Calculated properties

| formula | symmetry | method | volume [Å³/atom] |
|---|---|---|---|
| K2 O9 Ti4 | P-3c1 | r²SCAN+rVV10 | 12.8 |